Calculated properties

LuCuSb2 in P4/nmm, relaxed using the r2SCAN functional
functional: LAK
mean Fermi velocity: 10.6 ×10⁵ m/s